## diamond cubic Si [Fd-3m], In on Si's site next to interstitial Ni, charge -1, atom: In with 4 Si at 2.53 Å and 1 Ni at 3.07 Å, part of the defect
HSE06 ΔSCF on r2SCAN geometries results
remark: such values missed their lab check, which had only other elements; one k-point can split like atoms by about 0.3 eV
ΔE_B(In 3d) relative to In_Si (q = -1): 0.07 eV

## H2O* → OH* + H* on Rh(111) precovered with 11.9 F/nm², in-plane cell area 1.01 nm²
harmonic transition-state theory on optB88-vdW//rev-vdW-DF2 results
remark: the same calculation in rev-vdW-DF2 missed its lab check on clean surfaces' barriers
lg(k_fwd/s⁻¹) at 200 °C: -12.2
lg(k_fwd/s⁻¹) at 300 °C: -7.7
lg(k_fwd/s⁻¹) at 400 °C: -4.6
log₁₀(k_−1/s⁻¹), reverse step, per site with θ = 1 for each reacting adsorbate, T = 300 °C: 9.3
log10 γ (reaction probability per gas-phase collision with the surface, no blocking by the layer, 300 °C): -11.7

## fifth intermediate in the aqueous cleavage of the Si-O bond of Si(NH2)2(OH)-OSiH3 (a cluster model of silicon oxynitride) by HF with HCl, 3 further explicit waters, etchant at 1 mol/L, its parts already together, associative path; at this point: adduct
B3LYP-D4/C-PCM results
internuclear distance of the scissile Si–O bond to the leaving group: 1.751 Å
new-bond length d(Si–F): 1.720 Å
new bond–leaving group bond angle: 90 degrees

## (101)-oriented α-cristobalite SiO2 with a single-silanol surface concentration of 4.9 × 10¹⁴ cm⁻², O atom (in C4H11O2Si; bonded to C and Si; accepting an H bond from O; one of 2 alike) of the adsorbed product of the step O-Si(OEt)3* → O-SiH(OEt)2* + MeCH=O (earlier: Si(OEt)4 binds at O-H and loses OEt as EtOH), surface concentration Γ = 0.61 nm⁻²
PBEsol ΔSCF on r2SCAN+rVV10 geometries results
remark: not checked against measurements; the product may have lower forms
O 1s CLS (ref. O bonded to C and Si in Si(OEt)4 gas): 0.69 eV

## InP, Cu(In) defect, total magnetic moment 2 μB for q = 0 and 1 μB for q = -1
HSE06 results
remark: from an extrapolated curve; such values missed their lab check
Franck–Condon shift d_FC in charge state 0, from the geometry of charge state -1: 0.09 eV
HR factor, q = 0, starting at the q = -1 geometry: 6.0

## a free-standing (011) film of 8 cation layers cut from monoclinic (P21/c) Hf0.5Zr0.5O2, Hf and Zr in alternate planes, with 3 HCl taken up on each face per 38 Å² cell
one-shot HSE06 on r2SCAN+rVV10 orbitals and geometries results
remark: not checked against measurements; some molecules are loosely bound and turn easily; sensitive to the arrangement of H; the k-mesh can miss a band edge
surface ionization potential on the side where the vacuum level lies higher: 8.61 eV
IE (lower-E_vac face): 7.83 eV
electron affinity (EA) at the higher-vacuum-level face: 3.97 eV
electron affinity χ at the face with the lower vacuum level: 3.19 eV
calculated band gap (counting any surface states): 4.64 eV

## hydroxylated α-Al2O3(0001), with 15.3 bridging OH per nm², band of the bend of OH bonded to two Al (the 2nd highest in wavenumber of 3 such; one mode per cell) at the reacting site after the step O-H* + (O)2HfCl2* → (O)3HfCl* + HCl (earlier: HfCl4 binds at O-H and loses Cl as HCl, then the grafted group loses Cl as HCl to another O-H), 1.4 nm² cell
GGA-PBEsol results
remark: not checked against measurements; the product may have lower forms
IR intensity per cell from the dynamic dipole normal to the surface: 3.4 km/mol

## adsorbed SF6 on θ-phase TaN(0001) with every next-layer N site taken by NH, non-dissociative adsorption, θ = 1.12 nm⁻²
r2SCAN+rVV10 results
remark: an idealized termination; at best metastable, as a reacted form is lower in r2SCAN+rVV10
shortest nonbonded F···H distance between adsorbate F and surface H: 2.52 Å
largest-magnitude change in S-F bond length on adsorption (signed): 0.003 Å